{"formula": "AlMn", "sg": "P4/mmm, No. 123", "case": "Au at the Al position, site fraction 1/16", "xc": "r²SCAN", "remark": "doubtful: it includes the strain energy of another functional's geometry", "substitution energy [eV]": 0.5}
{"formula": "GaNi₂GeO₆", "sg": "R3, No. 146", "case": "In at the Ga position, site fraction 1/4", "xc": "HSE06", "near-EF spin polarization [%]": 100, "total magnetic moment per cell [μB]": 12}
{"formula": "Pd6AlSn2", "sg": "P-62m", "case": "(10-10) surface, 12.1 Å film", "xc": "HSE06", "calculated energy band gap [eV]": 0.0}
{"formula": "WTaGe₂Si₂(110) surface", "sg": "P4/mmm, No. 123", "case": "9.3 Å thin film", "xc": "PBEsol", "surface formation energy [J/m2]": 2.2}
{"formula": "Ag₃LaSb₂(101̄0) surface", "sg": "P3̄m1, No. 164", "case": "8.0 Å thin film", "xc": "r²SCAN", "surface formation energy [J/m2]": 0.8}
{"formula": "Al₆As₅Sb", "sg": "Pmm2, No. 25", "case": "neutral Al vacancy (site 2 of 4), 48-atom simulation cell, with respect to the elemental phases", "xc": "PET-OMat-S (machine-learned potential)", "formation energy [eV]": 3.8}
{"formula": "NaO(010) surface", "sg": "Immm, No. 71", "case": "12.1 Å thin film", "xc": "vdW-DF-C09", "IP [eV]": 3.6}
{"formula": "AlLa₃O", "sg": "Cmcm, No. 63", "case": "Zr at the La position (15-fold site), site fraction 1/18", "xc": "HSE12s", "N(E) within ~0.4 eV of EF [states/eV per atom]": 0.669}
{"formula": "BaAuSn", "sg": "Imm2", "case": "neutral O interstitial, 24-atom cell", "xc": "r2SCAN+D3(BJ)", "N(E) within ~0.4 eV of EF [states/eV per atom]": 0.280}
{"formula": "Co₂Rh₃Ru₃(112̄0) surface", "sg": "R3̄m, No. 166", "case": "5.3 Å thin film", "xc": "PBEsol", "total magnetic moment per atom [μB per atom]": 0.5}
{"formula": "Ca3TaN3", "sg": "Cmcm", "case": "(001) surface, 7.6 Å film", "xc": "PBEsol", "surface formation energy [J/m2]": 0.8}
{"formula": "ordered Sr₃In₀.₅Al₀.₅(100) surface", "sg": "I4/mmm, No. 139", "case": "5.7 Å thin film", "xc": "LDA", "remark": "doubtful: it includes the strain energy of another functional's geometry", "surface formation energy [J/m2]": 0.6}